A Sb atom (in C5H14OSbSeSi; bonded to O and Se, and to O of the surface) of the adsorbed product of the step O-Sb(OEt)2* + Se(SiMe3)2 → O-Sb(OEt)(Se(SiMe3))* + SiMe3(OEt) (earlier: Sb(OEt)3 binds at O-H and loses OEt as EtOH) on α-cristobalite SiO2(101) with 4.9 single silanols per nm² (coverage 0.61 per nm²) was studied in PBEsol ΔSCF on r2SCAN+rVV10 geometries (remark: not checked against measurements; the product may have lower forms; less sure, as electrons probably drifted into a level that the hole pulls down), where its core-level Sb 3d5/2 binding-energy shift (relative to Sb bonded to 3 O in gaseous Sb(OEt)3) equals -0.05 eV.